Calculations on benzaldehyde adsorbed on bare TiN(100) (coverage 0.86 × 10¹⁴ cm⁻², molecular state) with rev-vdW-DF2 yield a shortest bond from adsorbate O to surface Ti of 1.97 Å.